DFT results

According to DFT (PBE), Se-site P (PSe) in B1 YSe (1 out of 16) has a mean density of states in a window of roughly ±0.4 eV centred on E_F of 0.507 states/eV per atom.
According to r2SCAN meta-GGA, a (010)-oriented film of PtIr (ca. 8 Å thick, outermost iridium exchanged for nickel) has a mean density of states in a window of roughly ±0.2 eV centred on E_F of 1.233 states/eV per atom, a spin polarisation of the electronic states near the Fermi level of -7.76 % and a highest spin magnetic moment among all atomic sites of 0.816 Bohr magnetons.